Simulation summary

With r²SCAN, we obtain for an As dangling-bond defect (two As–Ga back bonds, one As–In) after H addition, in the interfacial region of Al₂O₃ on In₀.₅Ga₀.₅As(110) (1.0 Å into In₀.₅Ga₀.₅As from interface 2, bottom In₀.₅Ga₀.₅As (110) face / Al₂O₃) (remark: one site in one model; a lower structure may be missing; not checked against measurements) a binding energy (positive if bound) relative to interstitial H 8.0 Å into the In0.5Ga0.5As (Fermi level at the VBM of In0.5Ga0.5As) of 0.77 eV, a binding energy (positive if bound) relative to interstitial H 8.0 Å into the In0.5Ga0.5As (Fermi level at mid-gap of In0.5Ga0.5As) of 0.77 eV and a binding energy (positive if bound) relative to interstitial H 8.0 Å into the In0.5Ga0.5As (Fermi level at the CBM of In0.5Ga0.5As) of 0.77 eV.